Simulation summary

* CH4 adsorbed on the Ir(211) surface: detailed balance with unit sticking on r²SCAN+rVV10//rev-vdW-DF2 (remark: the same calculation in rev-vdW-DF2 missed its lab check on binding energies) log10 of the desorption rate constant in s⁻¹ (200 °C) 10.1, log10 of the desorption rate constant in s⁻¹ (300 °C) 10.6, log10 of the desorption rate constant in s⁻¹ (400 °C) 11.0
* CH3NCCH2 surface species on a RuAl(100) slab with aluminum termination: detailed balance with unit sticking on RPBE//rev-vdW-DF2 (remark: the same calculation in rev-vdW-DF2 missed its lab check on binding energies) log10 of the desorption rate constant in s⁻¹ (200 °C) 2.4, log10 of the desorption rate constant in s⁻¹ (300 °C) 5.2, log10 of the desorption rate constant in s⁻¹ (400 °C) 7.2
* CH3CH2CH2CH3 adsorbed on the Ru(10-15) surface: detailed balance with unit sticking on optB88-vdW//rev-vdW-DF2 (remark: the same calculation in rev-vdW-DF2 missed its lab check on binding energies) log10 of the desorption rate constant in s⁻¹ (200 °C) 7.6, log10 of the desorption rate constant in s⁻¹ (300 °C) 9.1, log10 of the desorption rate constant in s⁻¹ (400 °C) 10.1
* (CH3)2NNH2 adsorbed on the W(110) surface: detailed balance with unit sticking on optB88-vdW//rev-vdW-DF2 (remark: the same calculation in rev-vdW-DF2 missed its lab check on binding energies) log10 of the desorption rate constant in s⁻¹ (200 °C) -1.2, log10 of the desorption rate constant in s⁻¹ (300 °C) 2.1, log10 of the desorption rate constant in s⁻¹ (400 °C) 4.4
* PhEt adsorbed on Mo(111), PhEt: ethylbenzene: detailed balance with unit sticking on optB88-vdW//rev-vdW-DF2 (remark: the same calculation in rev-vdW-DF2 missed its lab check on binding energies) log10 of the desorption rate constant in s⁻¹ (200 °C) -2.3, log10 of the desorption rate constant in s⁻¹ (300 °C) 1.3, log10 of the desorption rate constant in s⁻¹ (400 °C) 3.8
* AlF adsorbed on Al/Rh-terminated RhAl(110): detailed balance with unit sticking on rev-vdW-DF2 (remark: this method missed its lab check on binding energies) log10 of the desorption rate constant in s⁻¹ (200 °C) -14.3, log10 of the desorption rate constant in s⁻¹ (300 °C) -9.1, log10 of the desorption rate constant in s⁻¹ (400 °C) -5.4
* CH3CH(OH)CH2NCH2 adsorbed on Ni-terminated δ-Ni2Si(100) (axes b < a < c): detailed balance with unit sticking on r²SCAN+rVV10//rev-vdW-DF2 (remark: the same calculation in rev-vdW-DF2 missed its lab check on binding energies) log10 of the desorption rate constant in s⁻¹ (200 °C) -4.2, log10 of the desorption rate constant in s⁻¹ (300 °C) -0.4, log10 of the desorption rate constant in s⁻¹ (400 °C) 2.3
* Al(C2H5)Br2 surface species on an Al3Ta(110) slab with aluminum termination: detailed balance with unit sticking on r²SCAN+rVV10//rev-vdW-DF2 (remark: the same calculation in rev-vdW-DF2 missed its lab check on binding energies) log10 of the desorption rate constant in s⁻¹ (200 °C) -5.8, log10 of the desorption rate constant in s⁻¹ (300 °C) -1.8, log10 of the desorption rate constant in s⁻¹ (400 °C) 1.1
* SiH3OC(CH3)(CHC(CH3)(O)) adsorbed on Si-terminated PtSi(011) (axes b < a < c): detailed balance with unit sticking on optB88-vdW//rev-vdW-DF2 (remark: the same calculation in rev-vdW-DF2 missed its lab check on binding energies; a lower, chelated state may have been missed) log10 of the desorption rate constant in s⁻¹ (200 °C) -8.5, log10 of the desorption rate constant in s⁻¹ (300 °C) -3.8, log10 of the desorption rate constant in s⁻¹ (400 °C) -0.4
* BH2Cl adsorbed on the Cu(111) surface: detailed balance with unit sticking on r²SCAN+rVV10//rev-vdW-DF2 (remark: the same calculation in rev-vdW-DF2 missed its lab check on binding energies) log10 of the desorption rate constant in s⁻¹ (200 °C) 2.3, log10 of the desorption rate constant in s⁻¹ (300 °C) 4.7, log10 of the desorption rate constant in s⁻¹ (400 °C) 6.4
* SiBr2Cl2 surface species on a TaSi2(10-12) slab with silicon termination: detailed balance with unit sticking on optB88-vdW//rev-vdW-DF2 (remark: the same calculation in rev-vdW-DF2 missed its lab check on binding energies) log10 of the desorption rate constant in s⁻¹ (200 °C) 11.3, log10 of the desorption rate constant in s⁻¹ (300 °C) 12.2, log10 of the desorption rate constant in s⁻¹ (400 °C) 12.8
* CpH adsorbed on Si-terminated hexagonal MoSi2(10-11): detailed balance with unit sticking on r²SCAN+rVV10//rev-vdW-DF2 (remark: the same calculation in rev-vdW-DF2 missed its lab check on binding energies) log10 of the desorption rate constant in s⁻¹ (200 °C) 2.2, log10 of the desorption rate constant in s⁻¹ (300 °C) 4.9, log10 of the desorption rate constant in s⁻¹ (400 °C) 6.7
* SiI3CH2CHCH2 on Co/Si-terminated CoSi(100): detailed balance with unit sticking on optB88-vdW//rev-vdW-DF2 (remark: the same calculation in rev-vdW-DF2 missed its lab check on binding energies) log10 of the desorption rate constant in s⁻¹ (200 °C) -4.6, log10 of the desorption rate constant in s⁻¹ (300 °C) -0.4, log10 of the desorption rate constant in s⁻¹ (400 °C) 2.5
* CH3NCCH2/RhSi(011) (MnP-type, Si-terminated, axes b < a < c): detailed balance with unit sticking on RPBE//rev-vdW-DF2 (remark: the same calculation in rev-vdW-DF2 missed its lab check on binding energies) log10 of the desorption rate constant in s⁻¹ (200 °C) 6.5, log10 of the desorption rate constant in s⁻¹ (300 °C) 8.6, log10 of the desorption rate constant in s⁻¹ (400 °C) 10.1
* CH3OH adsorbed on the Pt(111) surface: detailed balance with unit sticking on rev-vdW-DF2 (remark: this method missed its lab check on binding energies) log10 of the desorption rate constant in s⁻¹ (200 °C) 10.5, log10 of the desorption rate constant in s⁻¹ (300 °C) 11.4, log10 of the desorption rate constant in s⁻¹ (400 °C) 11.9
* CO2 on N/Ti-terminated TiN(100): detailed balance with unit sticking on optB88-vdW//rev-vdW-DF2 (remark: the same calculation in rev-vdW-DF2 missed its lab check on binding energies) log10 of the desorption rate constant in s⁻¹ (200 °C) 7.6, log10 of the desorption rate constant in s⁻¹ (300 °C) 9.1, log10 of the desorption rate constant in s⁻¹ (400 °C) 10.2
* Rh(C2H4)2Cp adsorbed on Rh(111): detailed balance with unit sticking on rev-vdW-DF2 (remark: this method missed its lab check on binding energies) log10 of the desorption rate constant in s⁻¹ (200 °C) 2.7, log10 of the desorption rate constant in s⁻¹ (300 °C) 5.2, log10 of the desorption rate constant in s⁻¹ (400 °C) 7.0
* [CH3][N]1[SiH]2[N]([CH3])[C]12[CH3] adsorbed on Co(0001): detailed balance with unit sticking on r²SCAN+rVV10//rev-vdW-DF2 (remark: the same calculation in rev-vdW-DF2 missed its lab check on binding energies; some starts fell apart, so it may be short-lived) log10 of the desorption rate constant in s⁻¹ (200 °C) -21.2, log10 of the desorption rate constant in s⁻¹ (300 °C) -14.5, log10 of the desorption rate constant in s⁻¹ (400 °C) -9.8
* SiHF3 adsorbed on Si-terminated NbSi2(10-12): detailed balance with unit sticking on rev-vdW-DF2 (remark: this method missed its lab check on binding energies; some starts fell apart, so it may be short-lived) log10 of the desorption rate constant in s⁻¹ (200 °C) 13.1, log10 of the desorption rate constant in s⁻¹ (300 °C) 13.4, log10 of the desorption rate constant in s⁻¹ (400 °C) 13.5
* CH3CH2CH3 on Ni/Si-terminated NiSi(111): detailed balance with unit sticking on rev-vdW-DF2 (remark: this method missed its lab check on binding energies) log10 of the desorption rate constant in s⁻¹ (200 °C) 11.8, log10 of the desorption rate constant in s⁻¹ (300 °C) 12.3, log10 of the desorption rate constant in s⁻¹ (400 °C) 12.6
* Al(MeCp)(CH3)2 adsorbed on Al/Sc-terminated Al3Sc(111): detailed balance with unit sticking on r²SCAN+rVV10//rev-vdW-DF2 (remark: the same calculation in rev-vdW-DF2 missed its lab check on binding energies; some starts fell apart, so it may be short-lived) log10 of the desorption rate constant in s⁻¹ (200 °C) 2.8, log10 of the desorption rate constant in s⁻¹ (300 °C) 5.6, log10 of the desorption rate constant in s⁻¹ (400 °C) 7.5
* SiI3CH3 adsorbed on Si-terminated C49-TiSi2(021) (axes a < c < b): detailed balance with unit sticking on r²SCAN+rVV10//rev-vdW-DF2 (remark: the same calculation in rev-vdW-DF2 missed its lab check on binding energies) log10 of the desorption rate constant in s⁻¹ (200 °C) 12.3, log10 of the desorption rate constant in s⁻¹ (300 °C) 13.1, log10 of the desorption rate constant in s⁻¹ (400 °C) 13.6
* (CH3)3CNH2 adsorbed on the Ni(111) surface: detailed balance with unit sticking on optB88-vdW//rev-vdW-DF2 (remark: the same calculation in rev-vdW-DF2 missed its lab check on binding energies) log10 of the desorption rate constant in s⁻¹ (200 °C) 3.9, log10 of the desorption rate constant in s⁻¹ (300 °C) 6.2, log10 of the desorption rate constant in s⁻¹ (400 °C) 7.8
* MoBr4 on β-Mo2N(001) with both Mo and N atoms in the terminating layer: detailed balance with unit sticking on RPBE//rev-vdW-DF2 (remark: the same calculation in rev-vdW-DF2 missed its lab check on binding energies) log10 of the desorption rate constant in s⁻¹ (200 °C) -22.3, log10 of the desorption rate constant in s⁻¹ (300 °C) -15.2, log10 of the desorption rate constant in s⁻¹ (400 °C) -10.2
* SiBr2Cl2 adsorbed on Si-terminated Mo5Si3(110): detailed balance with unit sticking on rev-vdW-DF2 (remark: this method missed its lab check on binding energies) log10 of the desorption rate constant in s⁻¹ (200 °C) 12.6, log10 of the desorption rate constant in s⁻¹ (300 °C) 13.2, log10 of the desorption rate constant in s⁻¹ (400 °C) 13.7
* AlF2I adsorbed on Al-terminated Al3Ti(110): detailed balance with unit sticking on RPBE//rev-vdW-DF2 (remark: the same calculation in rev-vdW-DF2 missed its lab check on binding energies) log10 of the desorption rate constant in s⁻¹ (200 °C) 2.0, log10 of the desorption rate constant in s⁻¹ (300 °C) 4.7, log10 of the desorption rate constant in s⁻¹ (400 °C) 6.5
* NH3 on Hf/N-terminated HfN(100): detailed balance with unit sticking on r²SCAN+rVV10//rev-vdW-DF2 (remark: the same calculation in rev-vdW-DF2 missed its lab check on binding energies; the program warned about an electronic state) log10 of the desorption rate constant in s⁻¹ (200 °C) 3.4, log10 of the desorption rate constant in s⁻¹ (300 °C) 5.4, log10 of the desorption rate constant in s⁻¹ (400 °C) 6.7
* CH3NH2* on Si-terminated IrSi(011) (setting with b < a < c): detailed balance with unit sticking on r²SCAN+rVV10//rev-vdW-DF2 (remark: the same calculation in rev-vdW-DF2 missed its lab check on binding energies) log10 of the desorption rate constant in s⁻¹ (200 °C) -1.6, log10 of the desorption rate constant in s⁻¹ (300 °C) 1.5, log10 of the desorption rate constant in s⁻¹ (400 °C) 3.7
* Al(N(CH3)2)F2 adsorbed on Al/Ir-terminated IrAl(110): detailed balance with unit sticking on RPBE//rev-vdW-DF2 (remark: the same calculation in rev-vdW-DF2 missed its lab check on binding energies) log10 of the desorption rate constant in s⁻¹ (200 °C) 3.7, log10 of the desorption rate constant in s⁻¹ (300 °C) 6.3, log10 of the desorption rate constant in s⁻¹ (400 °C) 8.0
* Al(CH2CHCH2)(C2H5)2 on Al/Co-terminated CoAl(110): detailed balance with unit sticking on optB88-vdW//rev-vdW-DF2 (remark: the same calculation in rev-vdW-DF2 missed its lab check on binding energies; a bond is so stretched that an adsorbate may be little more than its pieces) log10 of the desorption rate constant in s⁻¹ (200 °C) -10.6, log10 of the desorption rate constant in s⁻¹ (300 °C) -5.6, log10 of the desorption rate constant in s⁻¹ (400 °C) -2.1
* NH3* on Si-terminated TiSi(210) (cell axes b < c < a): detailed balance with unit sticking on r²SCAN+rVV10//rev-vdW-DF2 (remark: the same calculation in rev-vdW-DF2 missed its lab check on binding energies) log10 of the desorption rate constant in s⁻¹ (200 °C) 2.5, log10 of the desorption rate constant in s⁻¹ (300 °C) 4.7, log10 of the desorption rate constant in s⁻¹ (400 °C) 6.2
* Ni(iPr-amd)2 adsorbed on Al/Ni-terminated NiAl(110), iPr-amd: N,N'-diisopropylacetamidinate: detailed balance with unit sticking on optB88-vdW//rev-vdW-DF2 (remark: the same calculation in rev-vdW-DF2 missed its lab check on binding energies) log10 of the desorption rate constant in s⁻¹ (200 °C) -3.3, log10 of the desorption rate constant in s⁻¹ (300 °C) 1.0, log10 of the desorption rate constant in s⁻¹ (400 °C) 4.0